We ran r2SCAN+rVV10 on Mg3Nb6O11(01-12)/barium magnesium fluoride (010) and found that its ideal work of separation is 1.13 J/m^2, its closest atomic contact across the interface is 2.03 angstrom and its interface dipole barrier is 1.03 eV.
We ran r2SCAN+rVV10 on barium iodide (100)/barium oxide (100) and found that its ideal work of separation is 0.175 J/m^2, its closest atomic contact across the interface is 3.36 angstrom and its interface dipole barrier is 0.359 eV.
We ran r2SCAN+rVV10 on Fm-3m Pd(100) on P4/nmm LiOH(001) (remark: this method failed a lab check: work of separation) and found that its ideal work of separation is 0.512 J/m^2.
When Cmcm ZrSi2(010) on P-1 CaGe2O5(010) is calculated with r2SCAN+rVV10, the closest atomic contact across the interface is 2.01 angstrom and the interface dipole barrier is -0.794 eV.
We ran r2SCAN+rVV10 on Ta2AlC(0001)/zinc gallium selenide (100) and found that its closest atomic contact across the interface is 2.50 angstrom and its interface dipole barrier is -0.846 eV.
When the (100) surface of Ca3Hg2 (P4/mbm) is calculated with r2SCAN, the surface energy is 0.66 J/m^2.
When the ZrMo2(111)/ditellurium pentoxide (001) interface is calculated with r2SCAN+rVV10 with HSE06 band edges (remark: this method failed a lab check: a barrier's change between two metals on one substrate), the Schottky barrier Φn is 0.630 eV and the Schottky barrier Φp is 2.71 eV.
We ran r2SCAN+rVV10 with HSE06 band edges on a potassium hydride (100)/gallium arsenide (100) junction and found that its valence band offset of KH with respect to GaAs is -2.13 eV and its conduction band offset of KH with respect to GaAs is 1.07 eV.
When a rhodium(111) coating on anatase-type titanium dioxide (001) is calculated with r2SCAN+rVV10 (remark: this method failed a lab check: a work of adhesion's change between two substrates), the ideal work of separation is 1.54 J/m^2, the work of adhesion (lesser of the work of separation and twice the metal surface energy) is 1.54 J/m^2 and the Young's contact angle is 115 deg.
We ran r2SCAN on Ni8SiP2 (P-3) and found that its net magnetization is 0.00 μ_B/atom.
We ran r2SCAN+rVV10 with HSE06 band edges on the La2BiO2(101)/cubic zirconia(111) interface (remark: this method failed a lab check: a barrier's change between two metals on one substrate) and found that its Schottky barrier Φn is 0.373 eV and its Schottky barrier Φp is 4.62 eV.
We ran r2SCAN+rVV10 with HSE06 band edges on monolayer WSeTe stacked on monolayer platinum disulfide (remark: this method failed a lab check: barrier for holes) and found that its valence band offset of PtS2 with respect to WSeTe is -2.11 eV.